Simulation summary

Calculations on a surface O atom (bonded to 3 Hf, and to Hf of the adsorbate; 1.4 Å below the adsorbate-free surface's top heavy atom) beside reacted HfBr4 (split into Br3Hf (on Hf and O) and Br (on Hf)) on hydroxylated m-HfO2(-111) with terminal and bridging OH coverages of 2.3 and 2.3 nm⁻² (coverage = 0.76/nm2) with PBEsol ΔSCF on r²SCAN+rVV10 geometries (remark: its lab check passed, but had no case like this; other products may be lower) yield an O 1s BE (vs. E_vac of the adsorbate-free surface, one-point calibration to experiment) of 535.60 eV and a ΔBE(O 1s) vs. the substrate peak of 0.25 eV. Calculations on 1/6[11-2](111) slip in Ru (ruthenium) (Fm-3m, #225) (ε⊥ = +3% (tension positive), energies as enthalpies at the resulting constant normal stress) with r2SCAN yield a slip vector magnitude of 1.546 Å. Calculations on EtSH adsorbed on bare bixbyite In2O3(111) (molecularly adsorbed at 0.56 per nm²) with ωB97M-V//r²SCAN+rVV10 (remark: not checked against measurements; at best metastable, as a reacted form is lower in r2SCAN+rVV10) yield a ΔE_ads (negative means binding) of -1.00 eV. Calculations on MoCl5 adsorbed on a full inhibitor layer of butanethiol (bound by BuSH → C4H9S* + H*; 5.1 per nm²) on bare C54-TiSi2(001) slab (surface cell area 1.57 nm², p = 10 Pa) with transition-state theory on rev-vdW-DF2//r²SCAN+rVV10 (remark: not checked against measurements; each molecule is taken to wait as the bound ion; the adsorbed precursor is ionized, so this holds only at about one per cell; the slab has a lower form; with estimated vibrations) yield a base-10 logarithm of the equilibrium fractional coverage of the intact adsorbate at 400 °C, without reactions of -4.3.